Calculated properties

- clean (0001) surface of the β polymorph of Si3N4, band of the antisymmetric C-H stretch of CH3 bonded to N (the 2nd highest in wavenumber of 3 such; one mode per cell) at the reacting site after the step SiMe3(NMe2) → SiMe3* + NMe2*, simulation cell of 1.5 nm²: PBEsol (remark: not checked against measurements; the product may have lower forms) IR band intensity per simulation cell (electric field along the surface normal) 2.0 km/mol
- heavily doped CdTe (F-43m) with 3.12% substitution of Te by Sb ([Sb] = 4.5×10²⁰ cm⁻³), periodically repeated neutral impurity, at the pure host's r2SCAN+rVV10 lattice constants, SOC not included: r2SCAN (remark: not checked against measurements) change in VBM energy due to doping, with the host atom cores as reference 0.143 eV, unfolded weight at the valence band edge E_v 84 %, VBM weight on Sb 14 %, CBM shift upon doping, with host-core alignment 0.058 eV, retained spectral weight at the conduction band minimum (CBM) 99 %, Sb contribution to the conduction band minimum 1.5 %
- Al(CH3CH(CH2)CH3)(hfac) adsorbed on Al/Cu-terminated η2-CuAl(001) (axes b < c < a), hfac: hexafluoroacetylacetonate: rev-vdW-DF2 shortest Al-Cu distance (adsorbate Al, surface Cu) 2.39 Å, shortest bond from adsorbate Al to surface Al 2.90 Å, shortest O-Al distance (adsorbate O, surface Al) 1.91 Å, shortest C-Al distance (adsorbate C, surface Al) 2.17 Å, d_Al–C of the adsorbed species 1.97 Å, d_max(C-C) within the adsorbate 1.54 Å
- Si(100)-(2×1), with one OH and one H on each dimer, and every OH on the same side of the row, reaction O-H* + AlMe2(OiPr) → O-AlMe(OiPr)* + CH4 (first ligand exchange), 1.18 nm² cell: r²SCAN+rVV10 TS bond length of the new H-C bond 1.51 Å, TS bond length of the new Al-O bond 1.84 Å, saddle-point distance R(O···H) of the bond broken in the reaction 1.17 Å, saddle-point distance R(Al···C) of the bond broken in the reaction 2.09 Å, lower bound on the imaginary frequency of the transition state 1149 cm-1